{"compound": "orthorhombic Al5GaP5As", "space_group": "Pmm2, No. 25", "method": "DFT (r2SCAN)", "calculated min. direct gap [eV]": 1.829}